Calculated properties

Q: What does r2SCAN+SOC give for the (1 0 1) facet of Th$_2$Al in I4/mcm (9.0 Å thick)?
A: The density of states within about 0.2 eV of the Fermi level is 1.103 states/eV per atom.

Q: What does MEAM (force field) give for MnFe$_3$ in Cmmm?
A: The bulk modulus is 165 GPa.